First-principles data

DFT (r2SCAN) run on AgCu2AsSe4 [I-42m, no. 121] finished: formation energy = -0.17 eV/atom